transition-state theory on r2SCAN+rVV10 predicts that the reaction Ru(tmm)(CO)3 → Ru(tmm)(CO)2* + CO* (Ru(tmm)(CO)3 = tricarbonyl(trimethylenemethane)ruthenium) at a full inhibitor layer of 1-hexene (bound by BuCHCH2 → C6H11* + ½ H2; 2.7 per nm²) on bare Cu(111) (1.48 nm² cell, gas at 10 Pa) (remark: not checked against measurements; from a constrained structure, not a true saddle; the inhibitors move aside, over an unknown barrier; the top may be a constrained point on the way into the layer; with estimated vibrations) has an Arrhenius activation energy of the reaction from the adsorbed state at 250 °C of 0.94 eV, a log10(A / s⁻¹) for the reaction from the adsorbed state at 250 °C of 12.1, a log k (base 10, k in s⁻¹) for the surface reaction from the adsorbed state at 250 °C of 3.0, a decadic logarithm of the reverse reaction rate constant, k in s⁻¹, at 250 °C of 4.2 and a log10 of forward reaction events per site per second at 250 °C, disregarding the reverse reaction of -4.2. transition-state theory on optB88-vdW//r2SCAN+rVV10 predicts that the reaction O-H* + HfCl4 → O-HfCl3* + HCl at a full inhibitor layer of 3-hexyne (bound by hexyne + H* → C6H11*; 3.1 per nm²), less one molecule per cell, on TiN(111) capped by 1 ML O in the next-layer N positions, with one in three O bearing H (1.62 nm² cell, gas at 10 Pa) (remark: not checked against measurements; the top may be a constrained point on the way into the layer; with estimated vibrations) has an Arrhenius activation energy of the reaction from the adsorbed state at 250 °C of 0.51 eV, a log k (base 10, k in s⁻¹) for the surface reaction from the adsorbed state at 250 °C of 6.0, a decadic logarithm of the reverse reaction rate constant, k in s⁻¹, at 250 °C of 3.8 and a log10 of the reaction probability at 250 °C of -4.9. transition-state theory on HSE06-D3(BJ)//r2SCAN+rVV10 gives the reaction C2H3O2* + N2H4 → AcOH + NHNH2* at a full inhibitor layer of acetic acid (bound by AcOH + OH* → C2H3O2* + H2O; 0.7 per nm²) on SiOCH, modeled as methylated amorphous SiO2 with 2.8 Si-CH3 and 1.4 OH per nm² (1.45 nm² cell, gas at 10 Pa) (remark: r2SCAN+rVV10 missed its lab check on layers' densities and losses; a higher saddle may lie on the way; one patch of a glass that a learned potential made; the slab may have a lower form) an Arrhenius activation energy of the reaction from the adsorbed state at 250 °C of 0.71 eV, a log k (base 10, k in s⁻¹) for the surface reaction from the adsorbed state at 250 °C of 5.8, a decadic logarithm of the reverse reaction rate constant, k in s⁻¹, at 250 °C of 9.1 and a log10 of the reaction probability at 250 °C of -7.7. transition-state theory on ωB97M-V//r2SCAN+rVV10 gives the reaction [C8H18O3P]* + Mo(CO)6 → [C8H18O3P]Mo(CO)5* + CO at a full inhibitor layer of octylphosphonic acid (bound by OctPO3H2 + NH2* → PC8H18O3* + NH3; 4.3 per nm²) on a-Si3N4 slab terminated by NH2 (4.3 nm⁻²) and NH (4.3 nm⁻²) (1.16 nm² cell, gas at 10 Pa) (remark: not checked against measurements; from a constrained structure, not a true saddle; its edge-sharing tetrahedra may be unusually reactive; one patch of a glass that a learned potential made; the slab has a lower form; with estimated vibrations) an Arrhenius activation energy of the reaction from the adsorbed state at 250 °C of 4.31 eV, a log k (base 10, k in s⁻¹) for the surface reaction from the adsorbed state at 250 °C of -29.3 and a log10 of the reaction probability at 250 °C of -41.6. transition-state theory on rev-vdW-DF2//r2SCAN+rVV10 predicts that the reaction Mo(CO)6 → Mo(CO)5* + CO* on bare TiC(100) surface (1.21 nm² cell, gas at 10 Pa) (remark: this method missed its lab check on sticking probabilities; the saddle may be that of another motion) has an Arrhenius activation energy of the reaction from the adsorbed state at 250 °C of 0.73 eV, a log k (base 10, k in s⁻¹) for the surface reaction from the adsorbed state at 250 °C of 7.0, a decadic logarithm of the reverse reaction rate constant, k in s⁻¹, at 250 °C of 6.3 and a log10 of forward reaction events per site per second at 250 °C, disregarding the reverse reaction of 1.7. transition-state theory on optB88-vdW//r2SCAN+rVV10 gives the reaction MoOF3* + H2 → MoHOF2* + HF on amorphous HfO2 surface of 6.7 OH/nm² carrying the O-MoOF3* product of the MoOF4 step O-H* + MoOF4 → O-MoOF3* + HF (1.19 nm² cell, gas at 10 Pa) (remark: not checked against measurements; an unconfirmed saddle; one patch of a glass that a learned potential made; the precursor's own reaction is doubtful; with estimated vibrations) an Arrhenius activation energy of the reaction from the adsorbed state at 250 °C of 1.10 eV, a log k (base 10, k in s⁻¹) for the surface reaction from the adsorbed state at 250 °C of 1.4 and a log10 of the reaction probability at 250 °C of -14.3. transition-state theory on r2SCAN+rVV10 gives the reaction HfCp2Me2 → C12H15Hf* + H* (by C-H scission; HfCp2Me2 = bis(cyclopentadienyl)dimethylhafnium) at a full inhibitor layer of trimethoxy(propyl)silane (bound by Si(nPr)(OMe)3 → SiC6H15O3* + ½ H2; 1.9 per nm²), less one molecule per cell, on bare Ru(0001) slab (1.57 nm² cell, gas at 10 Pa) (remark: not checked against measurements; with estimated vibrations) an Arrhenius activation energy of the reaction from the adsorbed state at 250 °C of 0.43 eV, a log10(A / s⁻¹) for the reaction from the adsorbed state at 250 °C of 13.1, a log k (base 10, k in s⁻¹) for the surface reaction from the adsorbed state at 250 °C of 8.9, a decadic logarithm of the reverse reaction rate constant, k in s⁻¹, at 250 °C of 3.8 and a log10 of the reaction probability at 250 °C of 0.0. transition-state theory on r2SCAN+rVV10 gives the reaction [C4H9S]* + TaCl5 → Cl* + [C4H9S]TaCl4 at a full inhibitor layer of butanethiol (bound by BuSH → C4H9S* + ½ H2; 6.1 per nm²) on bare W(110) slab (1.48 nm² cell, gas at 10 Pa) (remark: not checked against measurements; from a constrained structure, not a true saddle; with estimated vibrations) an Arrhenius activation energy of the reaction from the adsorbed state at 400 °C of 3.49 eV, a log10(A / s⁻¹) for the reaction from the adsorbed state at 400 °C of 12.1, a log k (base 10, k in s⁻¹) for the surface reaction from the adsorbed state at 400 °C of -14.0 and a log10 of the reaction probability at 400 °C of -26.7. transition-state theory on r2SCAN+rVV10 gives the reaction O-H* + Ru(tmm)(CO)3 → O-Ru(CO)3(tmm·H)* (Ru(tmm)(CO)3 = tricarbonyl(trimethylenemethane)ruthenium) on Si(100)-(2×1) with one Si–OH and one Si–H per dimer and all Si–OH sites along the same edge of the row (1.18 nm² cell, gas at 10 Pa) (remark: this method missed its lab check on sticking probabilities) an Arrhenius activation energy of the reaction from the adsorbed state at 250 °C of 0.97 eV, a log10(A / s⁻¹) for the reaction from the adsorbed state at 250 °C of 12.2, a log k (base 10, k in s⁻¹) for the surface reaction from the adsorbed state at 250 °C of 2.8, a decadic logarithm of the reverse reaction rate constant, k in s⁻¹, at 250 °C of 3.3 and a log10 of forward reaction events per site per second at 250 °C, disregarding the reverse reaction of -6.0. transition-state theory on r2SCAN+rVV10 gives the reaction [C2H3O2]* + HfCl4 → Cl* + [C2H3O2]HfCl3* at a full inhibitor layer of acetic acid (bound by AcOH → C2H3O2* + ½ H2; 5.2 per nm²) on bare c-TaN(100) (distorted) (1.54 nm² cell, gas at 10 Pa) (remark: not checked against measurements; its electronic state is in doubt; the ideal slab's distortion is peculiar to this cell; with estimated vibrations) an Arrhenius activation energy of the reaction from the adsorbed state at 250 °C of 0.87 eV, a log10(A / s⁻¹) for the reaction from the adsorbed state at 250 °C of 11.6, a log k (base 10, k in s⁻¹) for the surface reaction from the adsorbed state at 250 °C of 3.2 and a log10 of forward reaction events per site per second at 250 °C, disregarding the reverse reaction of -6.8. transition-state theory on rev-vdW-DF2//r2SCAN+rVV10 predicts that the reaction [C6H6N]* + MoCl5 → Cl* + [C6H6N]MoCl4 at a full inhibitor layer of aniline (bound by aniline + OH* → C6H6N* + H2O; 4.9 per nm²), less one molecule per cell, on hydroxylated wurtzite ZnO(0001), with 5.6 bridging OH per nm² (1.44 nm² cell, gas at 10 Pa) (remark: not checked against measurements; from a constrained structure, not a true saddle; the adsorbed precursor is ionized, so this holds only at about one per cell; the polar slab has an unscreened field; the reference layer relaxed to a lower form; with estimated vibrations) has an Arrhenius activation energy of the reaction from the adsorbed state at 400 °C of 1.79 eV and a log k (base 10, k in s⁻¹) for the surface reaction from the adsorbed state at 400 °C of -1.3. transition-state theory on optB88-vdW//r2SCAN+rVV10 predicts that the reaction [C6H12BO2]* + MoCl5 → Cl* + [C6H12BO2]MoCl4* at a full inhibitor layer of pinacolborane (bound by HBpin → BC6H12O2* + ½ H2; 2.6 per nm²) on bare Mo(110) slab (1.54 nm² cell, gas at 10 Pa) (remark: not checked against measurements; each molecule is taken to wait as the bound ion; from a constrained structure, not a true saddle; the adsorbed precursor is ionized, so this holds only at about one per cell; the top is only an upper limit; the top may be a constrained point on the way into the layer; with estimated vibrations) has an Arrhenius activation energy of the reaction from the adsorbed state at 400 °C of 1.44 eV and a log k (base 10, k in s⁻¹) for the surface reaction from the adsorbed state at 400 °C of 1.6.